BaBi2Sc2Se7 (R32) by DFT-PBEsol → electron effective mass 1.84 m_0